Computed values

clean m-HfO₂(1̄11), surface Hf atom (bonded to 6 O, and to F of the adsorbate; 0.9 Å below the adsorbate-free surface's top heavy atom; one of 3 alike) beside reacted SF4 (split into F3S (on Hf and O) and F (on Hf)), areal coverage of 0.76 per square nanometer by PBEsol ΔSCF on r2SCAN+rVV10 geometries (remark: its lab check passed, but had no case like this; its calibration, in a metal, may not carry over; other products may be lower; less sure for a transition metal in a compound) => BE(Hf 4f7/2) relative to E_vac of the surface prior to adsorption (single-line experimental calibration) 21.37 eV